Computed values

Q: What does PW91 give for VSnS<sub>4</sub> (C2/m) (remark: doubtful: it includes the strain energy of another functional's geometry)?
A: The formation enthalpy is -0.5 eV atom⁻¹.

Task: estimate the HSE06@PBE result for a neutral aluminum monovacancy (4-fold site) in a sheet of H<sub>2</sub>Al<sub>2</sub>SO<sub>3</sub> (32-atom host supercell).
Answer: EA 5.8 eV

Task: estimate the vdW-DF-cx result for the (110) surface of Co2PdNi2 (I4mm) (7.1 Å film).
Answer: work function φ 4.7 eV

Q: What does RPBE give for LaY<sub>2</sub>TaO<sub>7</sub> (Cmcm)?
A: The theoretical band gap is 3.7 eV.